DFT results

[SevenNet-l3i5 (machine-learned potential)] Zr₄TiN₅ (R3̄m): heat of formation = -1.70 eV atom⁻¹